DFT results

At the DFT-r2SCAN level, gamma-CuI (F-43m) shows a bulk elastic modulus of 44 GPa. When it is measured, the bulk modulus is 35.5 GPa. According to DFT-PBEsol, Hf3Zr3PdSb2 (P-62m) (+3% (0001) biaxial strain) has a density of states within about 0.2 eV of the Fermi energy of 0.551 states/eV per atom, a total energy per atom referenced to zero strain of 26.36 meV per atom and an average of the two in-plane principal stresses (tension taken as positive) of 6.571 GPa. At the PBEsol+SOC level, full-Heusler ZrCo2Ga (Fm-3m) shows a density of states within about 0.2 eV of the Fermi energy of 0.494 states/eV per atom, a largest local magnetic moment (spin contribution) of 0.555 Bohr magnetons and a largest single-atom μ_orb (magnitude) of 0.017 Bohr magnetons. At the DFT-PBEsol level, GeCu3O4 (Pc) (on the lattice of SnCu3O4) shows a mean NN distance of 1.848 Å and a Ge-site bond length averaged over the 4 nearest neighbours of 1.814 Å. At the optPBE-vdW level, ZnP2 (R3m) shows a single-crystal elastic constant C44 of -7.77 GPa. According to revTPSS, Ta2Zn3Al3 (Pmmm) (remark: doubtful: it includes the strain energy of another functional's geometry) has a heat of formation of -0.19 eV/atom. At the rev-vdW-DF2 level, Y3Zn2Ga (P-3m1) (+0.8% biaxial strain in the (0001) plane) shows a theoretical Eg of 0.00 eV. According to DFT-PBEsol, ZnHg4S2Se3 (Imm2) has a V/N of 26.2 Å³ per atom. According to DFT-r2SCAN, Mo3PtB4 (Pmmm) (+0.5% [100] uniaxial strain) has a V/N of 10.4 Å³ per atom. At the DFT-PBEsol level, K2NiF4-type Ba2SnO4 (under uniaxial strain of +2% in the [110] direction, other dimensions fixed) shows a me* of 0.38 m_0. According to DFT-PBEsol, Ba2CuCd4Al3 (P-4m2) has a V/N of 24.4 Å³ per atom. According to HSE06+D3, C6H6N4O2 (P-1) ((001) in-plane biaxial strain of +3%, no out-of-plane cell relaxation) has a theoretical Eg of 4.03 eV.